r2SCAN predicts that a dilute Ag dopant in MnP-type palladium monosilicide has a solution energy of Ag on the Si site of 0.57 eV, a solution energy of Ag on the Si site at saturation of 0.57 eV, a misfit volume of substitutional silver on the silicon sublattice of 3.8 Å³ and a binding energy between a vacancy and substitutional silver on the silicon site of -0.27 eV.